Simulation summary

Ba2Zn2F9 (Pnma); DFT (r2SCAN); magnetisation 0.063 T; spin polarisation at Fermi level -100 %
hexagonal Pd5Fe (P-62m, no. 189); DFT (r2SCAN); magnetisation 0.67 T; spin polarisation at Fermi level -56 %
TiCo6As4 (P-6m2); DFT (r2SCAN); magnetisation 0.41 T; spin polarisation at Fermi level 2 %
monoclinic MoAcBa2O6 (P21/c, no. 14); r²SCAN+U; magnetisation 0.070 T
tetragonal CuPtNi2 (I-4m2, no. 119); DFT (r2SCAN); magnetisation 0.44 T; spin polarisation at Fermi level -59 %
Sr16Ti12O39 (P1); r²SCAN+U; magnetisation 0.009 T; spin polarisation at Fermi level 35 %
tetragonal Co8LaSi5 (I4/mcm, no. 140); DFT (r2SCAN); magnetisation 0.60 T; spin polarisation at Fermi level 70 %
monoclinic In3CeS6 (P21/m, no. 11); DFT (r2SCAN); magnetisation 0.052 T
orthorhombic Au6TiSc (Pmm2, no. 25); DFT (r2SCAN); magnetisation 0.049 T; spin polarisation at Fermi level -13 %
triclinic ScMg2Cl6 (P-1, no. 2); r²SCAN+rVV10; magnetisation 0.057 T
trigonal NpHgBaBr6 (P312, no. 149); r²SCAN+rVV10; magnetisation 0.094 T
Li4Sn3V5O16 (P1); r²SCAN+U; magnetisation 0.35 T
YAg3F7 (Cm); DFT (r2SCAN); magnetisation 0.070 T; spin polarisation at Fermi level -100 %
cubic AlGa3Ni9Mn3 (Pm-3m, no. 221); DFT (r2SCAN); magnetisation 0.94 T; spin polarisation at Fermi level -42 %
rhombohedral Zn3LaRb2F12 (R-3m, no. 166); DFT (r2SCAN); magnetisation 0.043 T; spin polarisation at Fermi level -99 %
orthorhombic EuSbO2I (Cmcm, no. 63); DFT (r2SCAN); magnetisation 0.75 T
monoclinic V5RbS8 (Cm, no. 8); DFT (r2SCAN); magnetisation 0.090 T
hexagonal Y3La (P63/mmc, no. 194); DFT (r2SCAN); magnetisation 0.22 T; spin polarisation at Fermi level -3 %
EuSbF8 (P21/m); DFT (r2SCAN); magnetisation 0.49 T
orthorhombic Ag5MgSr12 (Immm, no. 71); DFT (r2SCAN); magnetisation 0.017 T; spin polarisation at Fermi level 5 %
RaGd2F8 (C2/m); DFT (r2SCAN); magnetisation 0.99 T
monoclinic UEu2CaO6 (P21/c, no. 14); DFT (r2SCAN); magnetisation 1.10 T; spin polarisation at Fermi level 100 %
Ra2ScIrO6 (Fm-3m); DFT (r2SCAN); magnetisation 0.17 T; spin polarisation at Fermi level -100 %
Ni12GaSi3 (P4/mmm); DFT (r2SCAN); magnetisation 0.11 T; spin polarisation at Fermi level -75 %
rhombohedral InCe3K3Se8 (R-3m, no. 166); r²SCAN+rVV10; magnetisation 0.049 T; spin polarisation at Fermi level 100 %
tetragonal NbZrO4 (I41md, no. 109); DFT (r2SCAN); magnetisation 0.16 T; spin polarisation at Fermi level 100 %
triclinic C20H24CuN2O4 (P-1, no. 2); r²SCAN+rVV10; magnetisation 0.027 T
orthorhombic PaLaKS4 (Imma, no. 74); r²SCAN+rVV10; magnetisation 0.053 T
tetragonal ZrAg4F10 (I4/m, no. 87); DFT (r2SCAN); magnetisation 0.12 T; spin polarisation at Fermi level -100 %
Gd5Pt3 (P63/mcm); DFT (r2SCAN); magnetisation 2.23 T; spin polarisation at Fermi level 31 %
monoclinic ReAg3I2Cl6 (C2/m, no. 12); r²SCAN+rVV10; magnetisation 0.076 T; spin polarisation at Fermi level 100 %
Cs3CeY2S6 (C2/m); r²SCAN+rVV10; magnetisation 0.033 T